{"compound": "Ga3AsSb2(010) surface", "space_group": "Imm2", "system": "12.9 Å thin film", "method": "GGA-PBE", "mean distance to the nearest neighbour [Å]": 2.561, "distance between the film's outermost nuclei [Å]": 11.23, "shortest distance between two atoms [Å]": 2.474}
{"compound": "CrB-type SrSi(001) surface", "space_group": "Cmcm", "system": "10.1 Å thin film", "method": "GGA-PBE", "mean distance to the nearest neighbour [Å]": 2.836, "distance between the film's outermost nuclei [Å]": 8.680, "shortest distance between two atoms [Å]": 2.398}
{"compound": "W4TeSe7", "system": "ultrathin sheet", "method": "GGA-PBEsol", "mean distance to the nearest neighbour [Å]": 2.541, "height between the outermost atoms [Å]": 3.573, "lattice constant a [Å]": 6.595, "mean distance from Te to its 3 nearest neighbours [Å]": 2.704, "mean distance from Se to its 3 nearest neighbours [Å]": 2.527}
{"compound": "MoP4", "space_group": "C2/c", "system": "(001) surface, 11.0 Å film", "method": "GGA-PBE", "mean distance to the nearest neighbour [Å]": 2.239, "distance between the film's outermost nuclei [Å]": 9.255, "shortest distance between two atoms [Å]": 2.204}
{"compound": "GeSiO4(010) surface", "space_group": "P2_1/c", "system": "6.6 Å thin film", "method": "GGA-PBE", "mean distance to the nearest neighbour [Å]": 1.772, "distance between the film's outermost nuclei [Å]": 6.254, "shortest distance between two atoms [Å]": 1.714}
{"compound": "HfSnSe2Te2", "space_group": "Pm", "system": "ultrathin sheet, number of layers: 1", "method": "PBE+D3(BJ)", "mean distance to the nearest neighbour [Å]": 2.745, "height between the outermost atoms [Å]": 3.436, "lattice constant a [Å]": 3.822, "lattice constant b [Å]": 6.928}
{"compound": "Sc2In2AlN5(100) surface", "space_group": "C2/m", "system": "13.7 Å thin film", "method": "r²SCAN", "mean distance to the nearest neighbour [Å]": 2.139, "distance between the film's outermost nuclei [Å]": 12.79, "shortest distance between two atoms [Å]": 1.879}
{"compound": "ThBiSe", "space_group": "P4/nmm", "system": "(001) surface, 8.7 Å film", "method": "r²SCAN", "mean distance to the nearest neighbour [Å]": 3.172, "distance between the film's outermost nuclei [Å]": 6.644, "shortest distance between two atoms [Å]": 3.103}
{"compound": "InAlP2(11-20) surface", "space_group": "P3m1", "system": "18.0 Å thin film", "method": "GGA-PBEsol", "mean distance to the nearest neighbour [Å]": 2.399, "distance between the film's outermost nuclei [Å]": 16.72, "shortest distance between two atoms [Å]": 2.317}
{"compound": "Sc2TiSiO7", "space_group": "Cm", "system": "(010) surface, 8.8 Å film", "method": "GGA-PBE", "mean distance to the nearest neighbour [Å]": 1.782, "distance between the film's outermost nuclei [Å]": 7.723, "shortest distance between two atoms [Å]": 1.630}
{"compound": "CoAgAs4(11-20) surface", "space_group": "R-3m", "system": "4.2 Å thin film", "method": "GGA-PBE", "mean distance to the nearest neighbour [Å]": 2.403, "distance between the film's outermost nuclei [Å]": 2.518, "shortest distance between two atoms [Å]": 2.327}
{"compound": "Au2AlSn(11-20) surface", "space_group": "P-6m2", "system": "4.1 Å thin film", "method": "GGA-PBEsol", "mean distance to the nearest neighbour [Å]": 2.594, "distance between the film's outermost nuclei [Å]": 3.666, "shortest distance between two atoms [Å]": 2.497}
{"compound": "MnFe2Co2", "space_group": "Immm", "system": "(001) surface, 12.3 Å film", "method": "GGA-PBEsol", "remark": "doubtful", "mean distance to the nearest neighbour [Å]": 2.402, "distance between the film's outermost nuclei [Å]": 10.90, "shortest distance between two atoms [Å]": 2.372}
{"compound": "Pb5S4Se(100) surface", "space_group": "C2/m", "system": "6.2 Å thin film", "method": "GGA-PBE", "mean distance to the nearest neighbour [Å]": 2.746, "distance between the film's outermost nuclei [Å]": 4.816, "shortest distance between two atoms [Å]": 2.719}
{"compound": "CdHgZn2Cl8", "system": "sheet", "method": "GGA-PBE", "mean distance to the nearest neighbour [Å]": 2.529, "height between the outermost atoms [Å]": 2.858, "lattice constant a [Å]": 7.529, "lattice constant b [Å]": 13.13, "mean distance from Cd to its 6 nearest neighbours [Å]": 2.659, "mean distance from Hg to its 6 nearest neighbours [Å]": 2.694}
{"compound": "NiSi", "system": "(001)-oriented film, about 11 Å thick, with platinum in place of the outermost nickel", "method": "GGA-PBEsol", "mean distance to the nearest neighbour [Å]": 2.279, "height between the outermost atoms [Å]": 10.21, "distance from a replaced site to the nearest atom of the rest of the film [Å]": 2.388}